Calculated properties

| crystal | case | method | result |
|---|---|---|---|
| bare NiAl(110) | ordered monolayer of the thiol C10H5F17S (R-SH → RS* + ½ H2, R = 1H,1H,2H,2H-perfluorodecyl), 2.89 molecules per nm², 1 per cell | rev-vdW-DF2 | number of gauche bonds in the tails 0 per cell; mean number of bonds to the surface 2 per molecule; bond length from the molecule's S to the surface's Ni 2.27 Å; bond length from the molecule's S to the surface's Al 2.35 Å |
| (0001) face of bare ruthenium | ordered monolayer of the sulfonic acid C10H5F17O3S (R-SO3H → RSO3* + ½ H2, R = 1H,1H,2H,2H-perfluorodecyl), grafting density 2.65 molecules/nm², 1 per simulation cell | rev-vdW-DF2 | number of gauche bonds in the tails 0 per cell; mean number of bonds to the surface 3 per molecule; mean bond length from the molecule's O to the surface's Ru 2.23 Å |